Relaxed structures from a DFT study of As on Ga's site near the interface of Al2O3 on In0.5Ga0.5As(110)

They can include metastable forms and reference structures, such as a clean host or a free molecule. Learned potentials proposed many of the starting structures, and made any amorphous part.

A periodic cell (Al60As55Ga29H4In24O90), relaxed in r2SCAN:
262
Lattice="11.849 0 0 0 12.4576 0 0.4713 -0.3127 30.4117" pbc="T T T"
As 1.723 8.251 0.117
As 7.352 8.294 0.148
As 1.63 4.142 0.152
As 1.649 12.445 0.298
As 7.792 4.141 0.451
Ga 3.128 6.165 0.483
Ga 8.835 6.45 0.627
Ga 9.084 1.923 0.655
Ga 8.937 10.051 0.727
Ga 2.787 10.319 0.788
As 7.73 12.3 0.799
Ga 2.764 2.11 0.858
H 8.531 12.312 2.086
In 0.339 8.237 2.335
In 0.243 4.069 2.397
In 6.033 8.177 2.41
As 10.473 6.205 2.472
In 0.174 12.367 2.479
As 4.458 2.136 2.611
In 6.203 4.131 2.644
As 4.459 6.111 2.581
As 10.457 10.244 2.63
As 4.427 10.258 2.609
As 10.466 2.021 2.657
In 5.838 12.416 2.688
As 1.729 4.123 4.582
As 7.838 4.284 4.645
As 9.865 7.358 4.614
As 1.732 8.22 4.598
As 7.607 8.354 4.569
As 1.729 12.39 4.614
As 7.582 0.014 4.666
Ga 3.077 2.034 4.686
Ga 8.906 2.113 4.657
Ga 3.147 6.184 4.653
Ga 3.071 10.299 4.682
Ga 8.972 10.438 4.65
In 6.132 4.036 6.587
In 0.114 4.053 6.634
In 0.124 -0.043 6.691
As 10.345 2.005 6.7
As 4.482 6.1 6.718
In 6.054 8.182 6.728
In 0.176 8.268 6.735
As 4.486 10.298 6.703
As 10.375 10.336 6.7
In 6.036 -0.046 6.779
As 4.439 2.029 6.753
As 10.389 6.175 6.753
As 1.722 -0.057 8.771
As 7.654 -0.038 8.834
Ga 3.058 2.039 8.811
Ga 9.028 2.037 8.808
As 1.677 4.108 8.763
As 7.619 4.074 8.782
Ga 3.091 6.154 8.76
Ga 8.956 6.155 8.823
As 1.76 8.258 8.801
As 7.664 8.261 8.785
Ga 3.112 10.336 8.761
Ga 9.024 10.353 8.768
As 4.459 6.153 10.812
As 4.49 10.329 10.796
As 10.363 10.329 10.835
In 11.982 -0.055 10.861
In 6.043 -0.024 10.909
As 4.424 2.025 10.895
As 10.369 2.017 10.895
In 6.051 4.078 10.884
In 11.976 4.082 10.886
As 10.377 6.162 10.871
In 6.047 8.23 10.853
In 11.973 8.252 10.861
Ga 8.914 10.351 12.843
As 1.76 -0.09 12.925
As 1.761 4.089 12.949
Ga 3.11 6.168 12.866
As 7.615 8.225 12.95
As 1.757 8.252 12.909
Ga 3.157 10.32 12.855
As 7.59 -0.013 13.014
Ga 3.112 2.003 13.011
Ga 8.986 2.028 12.971
As 7.607 4.103 13.005
Ga 8.995 6.165 12.95
In 11.853 -0.117 14.864
In 11.942 8.322 14.943
As 10.262 10.288 14.853
As 4.572 10.387 14.869
As 10.454 2.043 14.979
In 12.042 4.097 15.041
As 4.379 6.16 14.976
As 10.431 6.167 14.991
In 6.002 8.212 15.038
In 6.006 4.082 15.123
As 4.451 1.996 15.151
In 6.23 -0.009 15.307
Ga 2.615 6.459 16.686
Ga 3.023 10.319 16.736
As 1.606 -0.087 16.923
Ga 8.916 10.267 16.918
Ga 2.799 2.033 17.015
As 7.919 3.834 16.985
Ga 9.014 6.025 17.003
As 1.384 8.491 17.148
As 7.57 8.063 17.166
Ga 9.59 1.771 17.303
As 1.501 4.263 17.322
As 7.807 -0.019 17.439
H 3.99 10.445 17.983
H 7.16 3.986 18.288
O 3.587 6.633 18.326
O 10.326 9.981 18.279
O 10.814 2.811 18.451
O 3.399 1.44 18.898
O 9.973 5.536 18.853
O 10.462 0.478 19.034
O 4.977 4.054 19.137
Al 11.338 4.428 19.087
Al 10.977 11.336 19.198
Al 2.101 0.133 19.286
Al 3.785 5.273 19.398
Al 3.858 7.836 19.58
Al 7.035 8.43 19.612
O 5.158 9.015 19.575
Al 9.735 9.092 19.716
O 8.042 9.861 19.679
O 0.785 11.172 19.729
O 8.758 7.65 19.874
Al 11.164 1.813 19.962
Al 4.02 2.671 19.992
O 6.261 11.552 20.067
O 2.772 4.072 20.234
Al 8.996 6.015 20.249
O 1.103 1.353 20.273
Al 4.848 10.601 20.326
O 3.192 11.271 20.25
O 5.932 2.286 20.413
Al 6.24 4.003 20.393
O 0.707 5.692 20.413
O 2.292 8.356 20.351
O 7.343 5.376 20.535
O 4.513 6.486 20.526
Al 1.878 10.099 20.536
O 10.939 3.596 20.737
O 11.281 8.532 20.66
Al 6.308 0.661 20.759
O 10.063 10.735 20.757
Al 8.092 11.185 20.76
Al 0.782 7.385 20.896
O 8.04 0.512 21.108
O 6.689 7.934 21.388
Al 1.655 4.603 21.496
Al 5.932 6.308 21.608
O 10.664 1.181 21.69
O 3.544 2.134 21.679
Al 1.854 1.773 21.801
O 5.442 4.486 21.919
O 9.82 5.92 21.871
Al 11.169 9.942 21.97
O 5.236 0.399 22.08
O 4.967 10.171 22.101
Al 9.004 1.394 22.233
Al 10.205 4.187 22.244
O 1.178 9.956 22.153
O 7.751 10.469 22.391
O 1.133 3.189 22.528
Al 6.446 9.241 22.545
O 8.737 3.129 22.608
O 2.616 5.429 22.719
O 0.561 7.071 22.709
O 1.411 0.487 22.965
Al 4.817 1.96 23.001
Al 10.619 7.141 23.001
Al 11.463 0.41 23.062
O 5.19 6.583 23.177
O 10.409 8.87 23.174
Al 4.749 11.591 23.238
Al 4.316 5.017 23.341
O 11.025 11.23 23.296
O 8.929 0.424 23.715
O 11.123 4.376 23.726
Al 1.956 9.653 23.716
O 2.883 8.171 23.825
O 6.444 1.952 23.894
Al 1.954 6.61 23.916
Al 7.947 11.369 23.946
Al 7.588 3.288 24.113
O 4.268 3.406 24.052
O 3.2 10.881 24.138
O 4.083 0.722 24.164
O 6.126 8.728 24.181
O 6.249 11.671 24.191
Al 0.46 2.984 24.309
O 11.174 1.546 24.374
Al 4.518 7.642 24.408
Al 2.339 0.555 24.493
O 10.115 6.705 24.624
Al 10.706 10.024 24.596
O 6.924 4.747 24.654
O 3.588 6.017 24.912
O 0.686 9.666 24.911
O 2.055 2.228 24.968
O 8.852 10.256 24.955
Al 9.496 1.264 25.235
Al 5.994 0.648 25.28
Al 11.223 5.328 25.267
O 8.814 2.907 25.353
O 0.896 6.391 25.391
Al 3.688 2.781 25.588
O 12.081 3.833 25.867
Al 6.543 8.508 25.901
O 2.046 -0.212 26.045
O 7.714 0.455 25.966
Al 3.321 11.018 25.977
O 7.515 7.01 26.072
O 4.81 8.177 26.13
Al 9.265 7.029 26.158
O 5.017 1.801 26.343
Al 6.846 5.307 26.286
O 4.928 11.467 26.309
O 10.765 10.318 26.368
Al 3.773 5.603 26.644
O 2.985 3.98 26.747
O 10.189 5.644 26.765
O 2.514 9.704 26.828
Al 0.646 9.943 26.768
Al 8.975 10.098 26.785
O 10.078 1.403 26.886
O 7.129 9.818 26.925
O 5.366 5.433 27.074
Al 1.174 6.815 27.139
Al 8.976 3.047 27.157
Al 1.313 3.664 27.264
O 9.442 8.369 27.285
O 2.892 6.956 27.429
O 7.727 4.31 27.487
Al 3.727 8.561 27.531
O 12.14 8.272 27.582
Al 7.919 0.339 27.734
Al 5.753 10.735 27.695
Al 1.755 0.311 27.828
O 0.941 1.968 27.822
O 0.734 5.271 27.952
O 0.493 11.45 27.961
O 9.071 11.461 27.984
Al 4.96 1.215 28.09
O 3.393 0.552 28.237
Al 11.082 1.848 28.245
O 6.279 -0.122 28.304
O 8.028 1.991 28.275
O 10.399 3.498 28.312
Al 10.848 5.202 28.354
O 4.734 9.585 28.488
Al 10.656 8.25 28.62
Al 10.721 11.476 28.79
Al 6.942 3.326 28.864
O 5.417 2.578 29.032
O 10.5 6.602 29.352
O 10.703 0.701 29.506
O 10.583 9.807 29.491
H 4.666 5.827 29.744

A periodic cell (Al60As55Ga29H4In24O90, charge -1, net moment 1 μB), relaxed in r2SCAN:
262
Lattice="11.849 0 0 0 12.4576 0 0.4713 -0.3127 30.4117" pbc="T T T"
As 1.692 4.199 0.133
As 1.668 8.361 0.133
As 7.303 8.434 0.144
As 1.64 0.109 0.289
As 7.589 4.386 0.45
Ga 3.087 6.295 0.49
Ga 8.792 6.578 0.556
As 7.802 0.051 0.721
Ga 9.08 2.334 0.652
Ga 8.88 10.195 0.669
Ga 2.732 10.425 0.815
Ga 2.812 2.191 0.873
H 8.694 0.155 1.941
In 0.231 4.215 2.324
As 10.454 6.298 2.315
In 0.25 8.34 2.348
In 0.104 0.055 2.44
In 5.999 8.329 2.418
In 5.996 4.3 2.534
In 5.938 0.018 2.59
As 4.358 6.307 2.627
As 4.381 10.396 2.624
As 10.42 10.36 2.587
As 4.461 2.168 2.665
As 10.443 2.19 2.712
As 1.672 0.038 4.6
As 1.667 4.223 4.584
As 7.594 4.159 4.641
As 9.069 6.284 4.626
As 1.664 8.326 4.599
As 7.56 8.399 4.568
Ga 9.004 10.424 4.63
As 7.61 0.04 4.652
Ga 3.03 2.134 4.7
Ga 9.018 2.104 4.72
Ga 3.059 6.279 4.691
Ga 3.022 10.41 4.689
In 0.103 0.022 6.693
In 6.033 0.024 6.744
In 0.114 4.159 6.7
As 4.428 6.245 6.747
In 6.032 8.315 6.709
In 11.941 8.323 6.697
As 4.433 10.399 6.723
As 10.345 10.402 6.712
As 4.417 2.097 6.768
As 10.353 2.094 6.799
In 6.028 4.173 6.755
As 10.382 6.231 6.908
As 1.694 0.004 8.79
As 7.623 0.011 8.837
Ga 3.061 2.079 8.845
As 7.631 4.149 8.847
As 1.698 4.152 8.801
Ga 3.056 6.234 8.795
As 1.7 8.318 8.778
As 7.644 8.303 8.792
Ga 3.069 10.388 8.777
Ga 8.99 10.396 8.779
Ga 9 2.079 8.862
Ga 9.001 6.225 8.926
As 4.447 6.206 10.835
As 4.469 10.366 10.807
As 10.343 10.371 10.845
In 6.034 0.003 10.922
In 11.958 -0.011 10.875
As 4.427 2.059 10.929
As 10.353 2.067 10.938
In 6.037 4.127 10.927
In 11.971 4.126 10.903
In 6.043 8.277 10.864
In 11.963 8.301 10.869
As 10.376 6.208 10.98
As 1.751 -0.064 12.934
Ga 3.101 6.197 12.883
As 1.75 8.284 12.921
Ga 3.153 10.347 12.868
Ga 8.908 10.374 12.859
As 7.586 0.011 13.029
Ga 3.108 2.024 13.032
Ga 8.974 2.057 13.002
As 1.761 4.111 12.966
As 7.598 4.136 13.049
Ga 8.995 6.197 13.027
As 7.607 8.252 12.97
In 11.848 -0.108 14.87
As 10.259 10.297 14.867
As 4.574 10.406 14.877
As 10.454 2.055 14.996
As 4.373 6.174 14.99
As 10.446 6.184 15.044
In 11.953 8.345 14.966
In 12.044 4.104 15.053
In 5.994 8.227 15.051
As 4.448 2.002 15.173
In 5.993 4.093 15.154
In 6.234 0.002 15.322
Ga 2.613 6.454 16.697
Ga 3.04 10.334 16.749
As 1.598 -0.092 16.931
Ga 8.914 10.259 16.933
Ga 2.798 2.02 17.029
As 7.921 3.829 17.002
Ga 9.03 6.014 17.034
As 7.573 8.05 17.169
As 1.406 8.5 17.168
Ga 9.597 1.766 17.311
As 1.505 4.253 17.331
As 7.813 -0.02 17.453
H 4.02 10.484 17.985
H 7.187 3.971 18.321
O 3.594 6.603 18.33
O 10.334 9.958 18.281
O 10.828 2.788 18.459
O 3.407 1.411 18.9
O 9.985 5.511 18.866
O 10.472 0.45 19.042
O 4.985 4.021 19.132
Al 11.355 4.406 19.102
Al 10.987 11.309 19.204
Al 2.108 0.103 19.291
Al 3.793 5.238 19.397
Al 3.869 7.802 19.585
Al 7.043 8.402 19.61
O 5.163 8.985 19.567
Al 9.748 9.062 19.717
O 8.056 9.831 19.674
O 0.795 11.14 19.732
O 8.768 7.621 19.877
Al 11.174 1.785 19.969
Al 4.031 2.638 19.996
O 6.274 11.516 20.059
O 2.78 4.036 20.231
O 3.199 11.238 20.25
O 1.113 1.322 20.274
Al 9.004 5.987 20.259
Al 4.857 10.572 20.319
O 5.944 2.248 20.401
Al 6.252 3.965 20.385
O 0.713 5.652 20.405
O 2.304 8.319 20.353
O 7.352 5.343 20.535
O 4.525 6.451 20.524
Al 1.887 10.063 20.536
O 10.948 3.563 20.743
O 11.295 8.496 20.654
Al 6.319 0.625 20.755
O 10.077 10.699 20.76
Al 8.104 11.151 20.76
Al 0.793 7.346 20.893
O 8.05 0.475 21.11
O 6.694 7.899 21.38
Al 1.663 4.561 21.495
Al 5.943 6.267 21.603
O 10.673 1.147 21.694
O 3.555 2.098 21.678
Al 1.865 1.734 21.805
O 5.449 4.443 21.907
O 9.83 5.883 21.872
Al 11.185 9.904 21.973
O 5.239 0.357 22.065
O 4.979 10.133 22.089
Al 9.012 1.358 22.236
Al 10.207 4.148 22.247
O 1.194 9.914 22.152
O 7.768 10.425 22.383
O 1.142 3.15 22.524
Al 6.454 9.206 22.539
O 8.739 3.092 22.6
O 2.634 5.387 22.708
O 0.575 7.025 22.7
O 1.415 0.445 22.959
Al 4.827 1.912 23.004
Al 10.636 7.103 22.998
Al 11.466 0.373 23.069
O 5.207 6.534 23.172
O 10.422 8.829 23.169
Al 4.758 11.551 23.231
Al 4.334 4.967 23.34
O 11.043 11.189 23.297
O 8.946 0.384 23.712
O 11.133 4.326 23.72
Al 1.98 9.606 23.714
O 2.9 8.118 23.812
O 6.454 1.9 23.883
Al 1.97 6.56 23.91
Al 7.967 11.331 23.936
O 4.278 3.357 24.049
Al 7.589 3.239 24.111
O 3.222 10.833 24.127
O 4.089 0.673 24.151
O 6.132 8.686 24.17
O 6.27 11.632 24.166
Al 0.47 2.936 24.311
O 11.18 1.502 24.383
Al 4.53 7.587 24.399
Al 2.346 0.511 24.489
O 6.908 4.697 24.632
O 10.13 6.654 24.609
Al 10.725 9.986 24.6
O 2.067 2.187 24.947
O 3.6 5.962 24.905
O 0.69 9.596 24.887
O 8.882 10.222 24.938
Al 9.489 1.224 25.25
Al 6.001 0.581 25.295
O 8.818 2.872 25.345
Al 11.237 5.274 25.26
O 0.912 6.335 25.377
Al 3.693 2.734 25.587
O 12.096 3.787 25.86
Al 6.558 8.444 25.884
O 2.062 -0.253 26.031
O 7.727 0.42 25.967
O 7.522 6.946 26.047
Al 3.348 10.995 25.978
Al 9.272 6.964 26.137
O 4.841 8.075 26.121
O 5.024 1.755 26.335
Al 6.848 5.25 26.269
O 4.97 11.441 26.271
O 10.795 10.285 26.383
Al 3.782 5.543 26.64
O 2.982 3.93 26.741
O 10.193 5.58 26.741
O 2.568 9.611 26.738
Al 0.704 9.849 26.735
Al 8.973 10.047 26.759
O 10.06 1.379 26.902
O 7.137 9.762 26.887
O 5.373 5.341 27.073
Al 1.191 6.746 27.129
Al 8.991 3.004 27.164
O 9.452 8.322 27.23
Al 1.311 3.601 27.271
O 2.907 6.895 27.43
O 7.743 4.277 27.466
O 12.155 8.202 27.545
Al 3.756 8.499 27.503
Al 5.783 10.698 27.669
Al 7.96 0.311 27.75
O 0.951 1.911 27.813
Al 1.76 0.235 27.87
O 0.732 5.22 27.946
O 0.641 11.254 27.928
O 9.073 11.396 27.935
Al 4.973 1.156 28.084
O 3.429 0.434 28.197
O 6.303 -0.165 28.286
Al 11.084 1.766 28.3
O 8.012 1.977 28.284
O 10.412 3.452 28.308
Al 10.844 5.153 28.341
O 4.751 9.548 28.434
Al 10.66 8.208 28.573
Al 10.802 11.337 28.624
Al 6.912 3.316 28.84
O 5.401 2.532 29.023
O 10.455 6.577 29.282
O 10.923 0.442 29.358
O 10.575 9.743 29.444
H 4.672 5.988 29.792

A periodic cell (Al60As55Ga29H4In24O90), relaxed in r2SCAN:
262
Lattice="11.849 0 0 0 12.4576 0 0.4713 -0.3127 30.4117" pbc="T T T"
As 1.734 4.118 0.069
As 1.713 8.262 0.115
As 7.355 8.274 0.166
As 1.645 12.45 0.295
As 7.815 4.15 0.431
Ga 3.147 6.2 0.453
Ga 9.067 1.907 0.644
Ga 8.908 6.465 0.587
Ga 8.937 10.036 0.715
Ga 2.812 2.092 0.823
Ga 2.782 10.324 0.776
As 7.723 12.287 0.797
H 8.537 12.297 2.075
In 0.279 4.109 2.258
As 10.545 6.197 2.339
In 0.328 8.236 2.345
In 6.052 8.219 2.445
In 6.118 4.171 2.487
In 0.177 12.36 2.481
As 10.501 2.042 2.614
As 4.458 2.121 2.628
As 4.438 6.169 2.58
As 10.461 10.232 2.62
As 4.403 10.268 2.613
In 5.849 12.404 2.705
As 1.675 4.124 4.546
As 9.09 6.19 4.648
As 1.723 8.213 4.591
As 7.58 8.305 4.606
As 1.724 12.396 4.621
Ga 9.031 2.008 4.651
Ga 3.052 2.058 4.691
As 7.621 4.056 4.65
Ga 3.115 6.155 4.651
Ga 3.061 10.302 4.693
Ga 9.021 10.322 4.652
As 7.621 12.403 4.667
In 0.128 -0.057 6.7
As 10.37 2.011 6.731
In 0.124 4.085 6.673
As 4.445 6.156 6.729
In 0.123 8.243 6.678
In 6.034 8.236 6.733
As 4.453 10.326 6.729
As 10.373 10.323 6.713
In 6.046 -0.046 6.772
As 4.425 2.02 6.761
In 6.04 4.085 6.761
As 10.389 6.163 6.889
As 1.703 -0.056 8.796
As 7.645 -0.052 8.841
Ga 3.062 2.022 8.84
Ga 9.016 2.017 8.823
As 1.695 4.092 8.782
As 7.648 4.085 8.837
Ga 3.063 6.167 8.781
As 7.654 8.243 8.799
As 1.711 8.253 8.768
Ga 3.076 10.328 8.78
Ga 9.009 10.329 8.783
Ga 9.005 6.167 8.923
As 4.454 6.157 10.82
As 4.476 10.323 10.804
As 10.353 10.325 10.845
In 11.964 -0.055 10.882
In 6.038 -0.037 10.922
As 4.43 2.018 10.917
As 10.36 2.022 10.908
In 6.045 4.08 10.92
In 11.977 4.08 10.897
In 6.045 8.232 10.87
In 11.972 8.254 10.865
As 10.383 6.163 10.968
As 1.756 -0.092 12.935
Ga 3.107 6.166 12.875
As 1.757 8.253 12.912
Ga 3.156 10.319 12.87
Ga 8.907 10.347 12.855
As 7.587 -0.016 13.025
Ga 3.109 1.998 13.027
Ga 8.976 2.029 12.987
As 1.762 4.085 12.959
As 7.601 4.106 13.039
Ga 8.993 6.167 13.016
As 7.608 8.225 12.971
In 11.849 -0.117 14.871
In 11.942 8.324 14.945
As 10.261 10.287 14.858
As 4.567 10.39 14.884
As 10.453 2.044 14.987
As 4.376 6.161 14.985
As 10.435 6.167 15.033
In 12.042 4.095 15.051
In 5.994 8.215 15.054
As 4.449 1.995 15.164
In 5.998 4.082 15.153
In 6.226 -0.01 15.317
Ga 2.612 6.465 16.69
Ga 3.013 10.322 16.745
As 1.602 -0.081 16.929
Ga 8.914 10.268 16.922
Ga 2.799 2.038 17.022
As 7.922 3.832 17.004
Ga 9.02 6.023 17.033
As 7.571 8.062 17.173
As 1.376 8.493 17.153
Ga 9.598 1.768 17.316
As 1.505 4.268 17.328
As 7.809 -0.017 17.441
H 3.977 10.443 17.995
H 7.179 3.966 18.319
O 3.59 6.644 18.325
O 10.332 9.99 18.275
O 10.817 2.825 18.455
O 3.405 1.449 18.898
O 9.977 5.546 18.863
O 10.471 0.491 19.024
O 4.98 4.066 19.132
Al 11.348 4.441 19.093
Al 10.985 11.347 19.19
Al 2.107 0.143 19.289
Al 3.789 5.285 19.398
Al 3.866 7.848 19.577
Al 7.041 8.441 19.612
O 5.165 9.027 19.574
Al 9.742 9.104 19.714
O 8.048 9.872 19.673
O 0.789 11.182 19.73
O 8.767 7.663 19.879
Al 11.173 1.825 19.96
Al 4.027 2.683 19.99
O 6.266 11.563 20.062
O 2.777 4.082 20.233
O 1.11 1.363 20.272
Al 9.001 6.029 20.257
O 2.3 8.368 20.347
Al 4.854 10.613 20.324
O 3.198 11.284 20.252
O 5.938 2.298 20.407
Al 6.246 4.015 20.385
O 0.713 5.703 20.407
O 7.348 5.389 20.535
O 4.52 6.498 20.524
Al 1.885 10.11 20.534
O 10.955 3.608 20.741
O 11.289 8.544 20.656
Al 6.315 0.673 20.752
O 10.069 10.747 20.751
Al 8.099 11.197 20.753
Al 0.79 7.396 20.889
O 8.047 0.524 21.1
O 6.695 7.945 21.386
Al 1.658 4.612 21.494
Al 5.939 6.318 21.605
O 10.67 1.191 21.683
O 3.553 2.145 21.676
Al 1.863 1.785 21.8
O 5.447 4.495 21.913
O 9.83 5.93 21.872
Al 11.178 9.957 21.962
O 5.245 0.411 22.075
O 1.187 9.967 22.149
O 4.973 10.182 22.098
Al 9.011 1.405 22.225
Al 10.215 4.197 22.243
O 7.757 10.481 22.383
O 1.144 3.198 22.529
Al 6.453 9.253 22.541
O 8.745 3.14 22.601
O 2.623 5.441 22.714
O 0.571 7.083 22.702
O 1.42 0.496 22.96
Al 4.826 1.972 22.997
Al 10.63 7.157 22.993
Al 11.472 0.423 23.055
O 5.199 6.591 23.174
O 10.418 8.884 23.166
Al 4.757 11.603 23.232
Al 4.322 5.027 23.336
O 11.033 11.244 23.287
O 8.936 0.436 23.707
O 11.134 4.38 23.725
Al 1.965 9.666 23.71
O 2.892 8.183 23.82
O 6.452 1.962 23.889
Al 1.962 6.623 23.91
Al 7.955 11.383 23.936
O 4.275 3.416 24.048
Al 7.596 3.298 24.106
O 3.208 10.896 24.134
O 4.094 0.732 24.16
O 6.133 8.738 24.176
O 6.257 11.681 24.184
Al 0.472 2.992 24.311
O 11.183 1.556 24.369
Al 4.526 7.652 24.402
Al 2.35 0.561 24.488
O 6.933 4.756 24.647
O 10.129 6.718 24.613
Al 10.715 10.04 24.587
O 3.594 6.029 24.907
O 0.694 9.681 24.902
O 8.861 10.271 24.942
O 2.066 2.234 24.963
Al 9.505 1.274 25.227
Al 5.999 0.657 25.275
O 8.822 2.916 25.344
Al 11.235 5.336 25.259
O 0.904 6.403 25.384
Al 3.695 2.792 25.583
O 12.098 3.844 25.867
Al 6.551 8.517 25.895
O 2.054 -0.202 26.043
O 7.72 0.465 25.958
Al 3.333 11.031 25.973
O 7.52 7.018 26.064
Al 9.27 7.035 26.14
O 4.817 8.186 26.125
O 5.024 1.812 26.339
Al 6.852 5.316 26.279
O 4.939 11.485 26.303
O 10.774 10.345 26.357
Al 3.779 5.614 26.637
O 2.994 3.992 26.741
O 10.181 5.637 26.74
O 2.525 9.717 26.82
Al 0.657 9.964 26.756
Al 8.982 10.116 26.767
O 10.087 1.414 26.878
O 7.137 9.831 26.913
Al 8.985 3.059 27.147
O 5.373 5.44 27.068
Al 1.183 6.832 27.131
Al 1.327 3.677 27.274
O 9.451 8.387 27.251
O 2.9 6.967 27.425
O 7.732 4.317 27.479
Al 3.736 8.573 27.526
O 12.152 8.295 27.562
Al 7.925 0.349 27.724
Al 5.764 10.747 27.688
Al 1.763 0.322 27.825
O 0.945 1.974 27.818
O 0.738 5.289 27.944
O 0.499 11.463 27.958
O 9.076 11.472 27.974
Al 4.968 1.222 28.083
O 3.402 0.558 28.238
Al 11.086 1.857 28.239
O 6.288 -0.112 28.299
O 8.04 2 28.266
O 10.406 3.509 28.309
Al 10.851 5.215 28.329
O 4.745 9.597 28.478
Al 10.663 8.274 28.585
Al 10.724 11.487 28.779
Al 6.952 3.331 28.853
O 5.43 2.581 29.031
O 10.491 6.632 29.287
O 10.697 0.712 29.501
O 10.582 9.817 29.478
H 4.725 5.893 29.751
